Simulation summary

cesium copper arsenide Cs5CuAs2 (No. 166), (10-10) surface plane, 7.1 Å thick; PBEsol; surface energy: 0.22 J/m^2
potassium nitride KN3 (No. 166), (11-20) surface plane, 6.2 Å thick; r²SCAN; surface energy: 0.19 J/m^2
lanthanum yttrium phosphide LaYP2 (No. 166), (11-20) surface plane, 10.2 Å thick; vdW-DF-C09 (remark: doubtful: it includes the strain energy of another functional's geometry); surface energy: 1.65 J/m^2
Sc3AsTe (P21/m), (100) surface, 12.8 Å film; HSE06 (remark: doubtful: it includes the strain energy of another functional's geometry); surface energy: 0.95 J/m^2
CaZn2Al2 (I4/mmm), (100) surface, 8.2 Å film; HISS (remark: doubtful: it includes the strain energy of another functional's geometry); surface energy: 1.13 J/m^2
intermetallic MgNbPt2 (No. 123), (110) surface plane, 8.1 Å thick; r²SCAN; surface energy: 2.08 J/m^2
intermetallic V7Fe6 (No. 166), (10-11) surface plane, 8.0 Å thick; PET-OMat-S (machine-learned potential); surface energy: 2.71 J/m^2
L12 TiRh3, (111) surface plane, 6.6 Å thick; optB88-vdW (remark: doubtful: it includes the strain energy of another functional's geometry); surface energy: 2.49 J/m^2
LiCrGe2O6 (No. 15), (001) surface plane, 5.1 Å thick; PBEsol; surface energy: 1.29 J/m^2
VMoAs4 (Cm), (010) surface, 4.9 Å film; r2SCAN+SOC (remark: doubtful: it includes the strain energy of another functional's geometry); surface energy: 1.53 J/m^2
Fe2CoNi3 (Cmmm), (100) surface, 6.9 Å film; MACE-MPA-0 (machine-learned potential); surface energy: 2.52 J/m^2
Ni2Ge3O8 (No. 12), (100) surface plane, 4.7 Å thick; MACE-MPA-0 (machine-learned potential); surface energy: 0.81 J/m^2